DFT results

r2SCAN+rVV10 predicts that wurtzite-type AlN containing O at 6.25% of anion sites and charge-balancing cation vacancies at 2.08% of cation sites ((0001) film at -3% biaxial strain, Al47N45O3 cell, single domain) (remark: this method missed its lab check) has an out-of-plane d$_{33}$,f of a substrate-clamped film of 2.21 pm/V.

ωB97M-V//ωB97X-D3(BJ) gives the gas-phase ion-pair formation e⁻ + SiBr(NMe2)3 → Si(NMe2)3⁺ + Br⁻ + e⁻ (remark: not checked against measurements) a thermodynamic energy threshold E$_{thr}$ at 0 K of 5.96 eV.

r2SCAN+rVV10 predicts that the coincidence interface of Mo(110) with two sheets of graphene (lattice-matched at 16:22 surface cells with a 6.2° twist, mismatch strain of -0.1% and -2.6% taken up by graphene) (remark: an idealized interface; a lower structure may exist; its dispersion energy is unsure) has a lowest formation energy of an interfacial Mo vacancy (against bulk Mo) of 0.64 eV and a lowest formation energy of an interfacial Mo interstitial (against bulk Mo) of 3.99 eV.

r²SCAN gives an H atom (neighbours Ga at 1.60 Å (which has 3 O), Zn at 2.04 Å (3 O); nearest O at 2.65 and 2.77 Å) at an O vacancy holding one H (charge -1; as H on metal; the missing O was bonded to 1 In, 1 Ga and 2 Zn; nearest metals Ga at 1.7 Å, Zn at 2.1 Å, In at 2.5 Å, Zn at 2.9 Å and Zn at 3.5 Å) in amorphous indium gallium zinc oxide with an atomic ratio of In:Ga:Zn = 4:2:3 (remark: such values missed their lab check, which had only other elements; a learned potential made the glass; it may ionize in a larger cell; metals trap two of the electrons, and in HSE06 such forms are almost never as stable as charge +1) a C_Q(²H) of 0.066 MHz and an electric field gradient asymmetry parameter of 0.19.

LC-ωPBE-D3(BJ)/SMD//B3LYP-D4 gives the aqueous cleavage of the Si-O bond of Si(OH)2-O in the ring Si(OH)2O(Si(OH)2O)3 (a cluster model of SiO2) by F⁻ (microsolvated by 3 extra waters, 1 mol/L etchant, associative route) (remark: this method missed its lab check) an overall free-energy barrier ΔG‡ (25 °C, largest climb from the reactants or any earlier minimum) of 56.2 kJ mol⁻¹ and a decadic logarithm of the Eyring–Polanyi rate per bond in s⁻¹ at 25 °C with etchant at 1 mol dm⁻³ of 2.9.

rev-vdW-DF2 predicts that the cyclic adsorbate cyclo[CCHCH$_{2}$CH(O)CHCH] on a Ru(10$\bar{1}$5) slab (remark: this method missed its lab check) has a formation energy relative to H$_{2}$O(g), CH$_{4}$(g) and H$_{2}$(g) of 4.96 eV.

HSE06 gives interstitial W in 4H-SiC in P63mc (net spin 0 μB at charge +2 and 1 μB at charge +1) (remark: such values missed their lab check) an emission linewidth at 0 K for electron capture by the +2 charge state of 0.29 eV and a luminescence band width at 0 K for capture of a hole by the defect with charge +1 of 0.29 eV.

a collision-limit estimate on PBE0-D3(BJ) gives the gas-phase reaction NiCl2(PMe3)2 → NiCl2(PMe3) + PMe3 (remark: not checked against measurements; a ground state's spin is unsure) a log10 k$_{∞}$ (s⁻¹), upper bound, 200 °C of 6.4, a log10 k$_{∞}$ (s⁻¹), upper bound, 300 °C of 8.8 and a log10 k$_{∞}$ (s⁻¹), upper bound, 400 °C of 10.5.

HSE06 (partly with r2SCAN force constants) + T-matrix and Boltzmann transport predicts that Se on Ge's site in diamond-cubic Ge in Fd-3m (neutral, 1e20 defects/cm³) (remark: the same calculation in r2SCAN missed its lab check; rough, as its electronic state depends on the k-points; the force constants are rough) has an average defect scattering rate of 0.5 THz phonons from mass contrast alone of 8e-05 ns⁻¹, an average defect scattering rate of 1 THz phonons from mass contrast alone of 0.0015 ns⁻¹, an average defect scattering rate of 1.5 THz phonons from mass contrast alone of 0.010 ns⁻¹, an average defect scattering rate of 2 THz phonons from mass contrast alone of 0.090 ns⁻¹, an average defect scattering rate of 3 THz phonons from mass contrast alone of 0.25 ns⁻¹ and an average defect scattering rate of 4 THz phonons from mass contrast alone of 0.13 ns⁻¹.

DD-PBE0 predicts that interstitial hydrogen in amorphous indium zinc oxide (In:Zn = 1:2) (sample #4, 156 atoms) (remark: a learned potential made the glass; the activation energy is too high, to judge by measurements) has an activation energy for long-range migration out of the deepest trap site, charge +1 of 1.20 eV.

optB88-vdW//rev-vdW-DF2 predicts that the ligand-loss step Al(CH$_{3}$CH(CH$_{2}$)CH$_{3}$)F_ads → AlF_ads + CH$_{3}$CH(CH$_{2}$)CH$_{3}$_ads on the Al/Rh-terminated RhAl(110) slab (remark: this method puts whole depositions too far uphill) has a Δ$_{r}$E for separately adsorbed species of 0.22 eV.

r2SCAN-D4//ωB97X-D3(BJ) predicts that the reactant complex of the gas-phase reaction Al(CH3)3 + Si(OH)3(Si(OH)3) → Al(Si(OH)3)(CH3)2 + Si(OH)3(CH3) (singlet; second reactant: a molecular model of an oxygen vacancy, which is an Si-Si bond; surface modeled: silica) (remark: not checked against measurements) has a H$_{rel}$ (298 K, separated reactants as zero) of -88.7 kJ mol⁻¹.

HSE06 predicts that interstitial O in non-crystalline Ga$_{2}$O$_{3}$ (site where the 0 charge state forms a peroxide anion, each O coordinated to two Ga, at 1.95 and 2.01 Å for one O and 2.02 and 2.13 Å for the other) (remark: a learned potential made the glass; not checked against measurements, and a related check on crystals missed; a single hole may be bound too weakly; one site in one model) has a (-/0) level's depth below the conduction band minimum of 0.96 eV, a (2-/-) level's depth below the conduction band minimum of 2.00 eV, an acceptor ionization energy (-/0) of 2.48 eV and a (2-/-) level relative to the valence band maximum of 1.44 eV.

RPBE//rev-vdW-DF2 predicts that H$_{2}$O(ad) + O(ad) → 2 OH(ad) on Mo$_{5}$Si$_{3}$(110) (Si termination) has an E$_{act}$ vs. separately adsorbed reactants of 0.49 eV.

r2SCAN+SOC + Boltzmann transport with a constant mean free path predicts that ScNiGe in Pnma (r2SCAN structure, axes b < a < c) (remark: the same calculation in r2SCAN missed its lab check; so anisotropic that a polycrystal's value can lie far from the mean) has a normal Hall coefficient at 295 K (low field along a, negative for n-type conduction) of 3.69 ×10⁻¹⁰ m³/C, an ordinary Hall coefficient for B ∥ b and ω$_{cτ}$ ≪ 1 at 295 K (R$_{H}$ < 0 for electrons) of 2.94 ×10⁻¹⁰ m³/C, a low-field ordinary Hall coeff. (295 K, B ∥ c, n-type negative) of 2.03 ×10⁻¹⁰ m³/C and an ordinary Hall coefficient R$_{0}$ in the weak-field limit at 295 K, averaged over directions (negative for electron-like carriers) of 2.88 ×10⁻¹⁰ m³/C.

r2SCAN+rVV10//rev-vdW-DF2 predicts that *SiH$_{2}$I$_{2}$ → *SiH$_{2}$I + *I on C54-TiSi$_{2}$(111) (Si-terminated) (remark: the same calculation in rev-vdW-DF2 missed its lab check; it probably has a faster way to split) has an E$_{TS}$ relative to the gas-phase reactant of -0.09 eV.